Computed values

- O3 adsorption on fluorinated monoclinic HfO2(001), bridging F coverage 7.6 nm⁻², coverage 0.95 × 10¹⁴ cm⁻², molecular state: r²SCAN+rVV10 (remark: not checked against measurements; one of several forms of this termination; the surface is metastable, as it has a lower form) adsorption energy, negative when adsorption is favourable -0.79 eV
- amorphous indium gallium oxide with an atomic In:Ga ratio of 3:1, Ga atom (bonded to 4 O; 3.82 Å from the defect) at an O vacancy (charge 0; the missing O was bonded to 2 In and 1 Ga; nearest metals Ga at 1.6 Å, In at 2.2 Å, In at 2.6 Å, Ga at 3.0 Å and In at 3.6 Å): r2SCAN (remark: such values missed their lab check; a learned potential made the glass; the sign means little, as η is near 1) C_Q(⁷¹Ga) -10.9 MHz, asymmetry η_Q of the quadrupole coupling tensor 0.96
- reaction of adsorbed MoCl5 with adsorbed H to give adsorbed MoCl4 and HCl on the Si-terminated hexagonal MoSi2(10-11) surface: rev-vdW-DF2 (remark: this method missed its lab check; the surface itself rearranges; the saddle is only one stage's, and another may be higher; DFT didn't follow the whole path) activation energy relative to the separately adsorbed reactants 1.48 eV
- the gas-phase dissociative ionization e⁻ + SOBr2 → SOBr + Br⁺ + 2 e⁻: CCSD(T)//ωB97X-D3(BJ) (remark: not checked against measurements) reaction threshold energy from thermochemistry at 0 K 13.25 eV
- Cu(111) (clean surface), reaction SiH3(nBu) → SiH2(nBu)* + H* (SiH3(nBu) = butylsilane), surface cell area 0.88 nm², p = 10 Pa: transition-state theory on rev-vdW-DF2//r²SCAN+rVV10 (remark: this method missed its lab check on sticking probabilities; no saddle was found) log10 of the reaction probability per impingement at T = 250 °C 0.0
- amorphous Ga-Zn oxide (Ga:Zn = 1:5), O atom (bonded to 1 Ga and 2 Zn; to 4 Zn without the defect; 2.62 Å from the defect) at an O vacancy holding one H (charge +1; as H on metal; the missing O was bonded to 2 Ga and 1 Zn; nearest metals Ga at 1.7 Å, Zn at 1.8 Å, Ga at 3.0 Å, Zn at 3.5 Å and Zn at 3.5 Å): LAK on r²SCAN geometries (remark: such values missed their lab check; a learned potential made the glass; includes a lasting rearrangement of the glass) ¹⁷O quadrupolar coupling constant C_Q 4.23 MHz
- Si(100)-(2×1), with one Cl on each dimer atom, then modified (Cl replaced by F: 6.8 per nm²), recoil ejection of SiF from the surface, kick along the outward normal to the group SiF as a whole, which has 3 Si-Si bonds to the surface and whose Si lies 1.51 Å below the highest atom, 1.18 nm² cell at 0 K: r²SCAN molecular dynamics (remark: not checked against measurements) est. post-escape outward K.E. of SiF (recoil energy 8.553 eV) 0.39 eV, est. post-escape outward K.E. of SiF (recoil energy 9.023 eV) 0.68 eV
- Cl adatom on Si-terminated NiSi2(111): RPBE//rev-vdW-DF2 (remark: the same calculation in rev-vdW-DF2 missed its lab check) surface binding energy of the adsorbate, E_b (negative if bound) -3.21 eV, formation energy relative to HCl(g) and H2(g) -1.01 eV